Computed values

crystal; space group; functional; remark; Ag2In2Se3Te–Na2In2Se3Te mixing energy (C2 endmembers as reference) [meV/atom]
NaAgIn2Se3Te; P1, triclinic; SevenNet-l3i5 (machine-learned potential); doubtful: the cell and its end members may not have kept one structure; 9.086